Computed values

A two-dimensional (2D) nanosheet of GaB3N2P2 (+1% in-plane uniaxial strain perpendicular to the shortest lattice vector) was studied in HSEsol (remark: doubtful), where its VBM depth below vacuum equals 5.8 eV.